* ZnNa$_{6}$Se$_{3}$S (space group P6$_{3}$mc, No. 186): DFT (LDA) (remark: doubtful: it includes the strain energy of another functional's geometry) energy of mixing from Na6ZnSe4 and Na6ZnS4 in the P63mc structure 2.869 meV/atom